Compound & Symmetry & Case & Functional & max. principal RI (λ = 2000 nm) \\
\hline
K1 O2 Tl1 & R$\bar{3}$m & gap: own, wavelength: 2000, height: 400 & r2SCAN+rVV10, with independent particles & 2.27 \\